Simulation summary

TmAuGe [P6$_3$mc] | PBEsol | magnetic moment 0.5 μ_B/atom
Na4TeO5 [I4], +1% biaxial strain in the (110) plane | PBEsol | effective mass of electrons 0.46 m0